monoclinic sodium triborate (NaB3O5) (C2/c) | r2SCAN+rVV10 | magnetization M 0.00 μ_B/atom
monoclinic RbTiCl3 (C2/c) | r2SCAN+U+rVV10 | magnetization M 0.00 μ_B/atom